First-principles data

formula	symmetry	functional	result
K3Tl3SnO8	R-3m	r2SCAN meta-GGA	maximum phonon frequency 530 cm-1; average phonon frequency 258 cm-1; first-moment Debye temperature 495 K; maximum phonon gap width Δω_max 21 cm-1; zero-point energy (ZPE) 48.0 meV per atom; specific heat at constant volume at 298 K 0.328 J/(g K)
Ba2CuPO	P21/m	r2SCAN meta-GGA	maximum phonon frequency 419 cm-1; ωLO,max at Γ 419 cm-1; average phonon frequency 158 cm-1; first-moment Debye temperature 304 K; maximum phonon gap width Δω_max 24 cm-1; zero-point energy (ZPE) 29.5 meV per atom